compound & space group & method & result \\
\hline
NpAgKS$_3$ & Cmcm, no. 63 & DFT (r2SCAN) & mean on-site force constant Φ$_{ii}$ of K 21 N/m; mean on-site force constant Φ$_{ii}$ of Ag 83 N/m; mean on-site force constant Φ$_{ii}$ of Np 185 N/m; mean on-site force constant Φ$_{ii}$ of S 99 N/m \\
Cu$_7$Pt & Fm$\bar{3}$m, no. 225 & DFT (r2SCAN) & mean on-site force constant Φ$_{ii}$ of Pt 225 N/m; mean on-site force constant Φ$_{ii}$ of Cu 115 N/m \\
CdTm$_2$S$_4$ thiospinel & - & DFT (r2SCAN) & mean on-site force constant Φ$_{ii}$ of Tm 146 N/m; mean on-site force constant Φ$_{ii}$ of Cd 82 N/m; mean on-site force constant Φ$_{ii}$ of S 116 N/m \\
WScF$_6$ & R$\bar{3}$, no. 148 & r2SCAN+U & mean on-site force constant Φ$_{ii}$ of Sc 315 N/m; mean on-site force constant Φ$_{ii}$ of W 454 N/m; mean on-site force constant Φ$_{ii}$ of F 127 N/m \\
Cs2MnTe2 & Ibam & r2SCAN+rVV10 & mean on-site force constant Φ$_{ii}$ of Cs 25 N/m; mean on-site force constant Φ$_{ii}$ of Mn 82 N/m; mean on-site force constant Φ$_{ii}$ of Te 67 N/m \\
GdP & Fm-3m & DFT (r2SCAN) & mean on-site force constant Φ$_{ii}$ of Gd 126 N/m; mean on-site force constant Φ$_{ii}$ of P 117 N/m \\
α-tin monoxide & P4/nmm, no. 129 & r2SCAN+rVV10 & mean on-site force constant Φ$_{ii}$ of Sn 160 N/m; mean on-site force constant Φ$_{ii}$ of O 138 N/m \\
KSi$_2$N$_3$ & Cmc2$_1$, no. 36 & DFT (r2SCAN) & mean on-site force constant Φ$_{ii}$ of K 109 N/m; mean on-site force constant Φ$_{ii}$ of Si 535 N/m; mean on-site force constant Φ$_{ii}$ of N 387 N/m \\
SnMn$_2$S$_6$ & C2/m, no. 12 & r2SCAN+rVV10 & mean on-site force constant Φ$_{ii}$ of Mn 195 N/m; mean on-site force constant Φ$_{ii}$ of Sn 192 N/m; mean on-site force constant Φ$_{ii}$ of S 131 N/m \\
GaPt$_2$Ca$_2$ & C2/c, no. 15 & DFT (r2SCAN) & mean on-site force constant Φ$_{ii}$ of Ca 70 N/m; mean on-site force constant Φ$_{ii}$ of Pt 118 N/m; mean on-site force constant Φ$_{ii}$ of Ga 112 N/m \\
Co$_3$FeYB & P6/mmm, no. 191 & DFT (r2SCAN) & mean on-site force constant Φ$_{ii}$ of Y 110 N/m; mean on-site force constant Φ$_{ii}$ of Fe 143 N/m; mean on-site force constant Φ$_{ii}$ of Co 158 N/m; mean on-site force constant Φ$_{ii}$ of B 166 N/m \\
TlCuSO$_5$H & P2$_1$/m, no. 11 & r2SCAN+rVV10 & mean on-site force constant Φ$_{ii}$ of Tl 35 N/m; mean on-site force constant Φ$_{ii}$ of Cu 228 N/m; mean on-site force constant Φ$_{ii}$ of H 275 N/m; mean on-site force constant Φ$_{ii}$ of S 1152 N/m; mean on-site force constant Φ$_{ii}$ of O 357 N/m \\
Cd2Os2O7 & Fd-3m & DFT (r2SCAN) & mean on-site force constant Φ$_{ii}$ of Cd 116 N/m; mean on-site force constant Φ$_{ii}$ of Os 607 N/m; mean on-site force constant Φ$_{ii}$ of O 213 N/m \\
astrakhanite-type Na$_2$Cd(SO$_4$)$_2$·4H$_2$O & - & DFT (r2SCAN) & mean on-site force constant Φ$_{ii}$ of Na 47 N/m; mean on-site force constant Φ$_{ii}$ of Cd 155 N/m; mean on-site force constant Φ$_{ii}$ of H 260 N/m; mean on-site force constant Φ$_{ii}$ of S 1227 N/m; mean on-site force constant Φ$_{ii}$ of O 420 N/m \\
Sn$_5$Rh$_3$La$_2$ & Ibam, no. 72 & DFT (r2SCAN) & mean on-site force constant Φ$_{ii}$ of La 80 N/m; mean on-site force constant Φ$_{ii}$ of Rh 131 N/m; mean on-site force constant Φ$_{ii}$ of Sn 135 N/m \\
InScMnF$_6$ & P312, no. 149 & r2SCAN+U & mean on-site force constant Φ$_{ii}$ of Mn 164 N/m; mean on-site force constant Φ$_{ii}$ of Sc 315 N/m; mean on-site force constant Φ$_{ii}$ of In 23 N/m; mean on-site force constant Φ$_{ii}$ of F 92 N/m \\